Computed values

At the DFT (LDA) level, barium silver fluoride (BaAgF₆) [C2/m] (remark: doubtful) shows a volume of 13.7 Å³ per atom.
According to hybrid DFT (HSE06), strontium peroxide (SrO₂) [Cmcm] has a lattice constant a of 5.142 Å, a lattice constant b of 8.279 Å, a lattice constant c of 4.893 Å, a density of 3.814 g/cm³, a mean distance to the nearest neighbour of 1.819 Å and a shortest distance between two atoms of 1.473 Å. Experimentally, SrO2 (tetragonal, I4/mmm) has a density of 4.78 g/cm³ (298 K).
According to BLYP+D3, a neutral germanium vacancy defect (Vac_Ge) in SnGe₂SiO₈ [Cmmm] (24-atom simulation cell, with respect to the elemental phases) (remark: doubtful: it includes the strain energy of another functional's geometry) has a formation energy of 9.61 eV.
At the hybrid DFT (HSE06) level, intermetallic VNi [P4/nmm] (remark: doubtful: it includes the strain energy of another functional's geometry) shows a formation energy of -0.12 eV per atom.
According to hybrid DFT (HSE06), an intermetallic MoRu₃Al₂(110) slab [P4/mmm] (6.3 Å thick) has a density of states within about 0.2 eV of the Fermi level of 0.517 states/eV per atom.
At the r²SCAN+rVV10 level, zirconium-site indium (In_Zr) in polar orthorhombic zirconia (1/8 substitution) (remark: doubtful: the cell may not be fully relaxed) shows a calculated widest gap near the Fermi level of 4.273 eV and a calculated gap between filled and empty levels of 0.000 eV. Measurements on ZrO2 (phase not stated) find a band gap of 5.8 eV (gate oxide).
According to DFT (r2SCAN), Te substituting for S in ScInS2 [P63/mmc] (1 in 16) (remark: doubtful: the cells may differ in a second way, such as a distortion that only some of them made, so their differences needn't come from the stated change) has a substitution energy of 1.13 eV.
According to DFT (LDA), Al₂GaInB₂Sb₆ [C2] has a calculated band gap of 0.00 eV.
According to DFT-PBEsol, uranium-site vanadium in barium uranium zinc oxide (Ba₂UZnO₆) [Fm3̄m] (1/4 substitution) has a calculated widest gap near the Fermi level of 1.631 eV and a calculated gap between filled and empty levels of 0.000 eV.
At the DFT (r2SCAN) level, a neutral hafnium vacancy defect (Vac_Hf) in hafnium zirconium titanium silicide (Hf₂ZrTiSi₈) [C222] (supercell size: 24 atoms) shows a density of states within about 0.4 eV of the Fermi level of 0.406 states/eV per atom.
According to DD-r²SCANH, barium-site lanthanum (La_Ba) in barium strontium hafnium oxide (Ba₂SrHf₂O₇) [I4/mmm] (1/4 substitution) has a calculated gap between filled and empty levels of 0.000 eV.
According to SevenNet-0 (machine-learned potential), silicon-site germanium (Ge_Si) in diiron silicide (Fe₂Si) [P3̄m1] (1/12 substitution) has a substitution energy of 0.91 eV.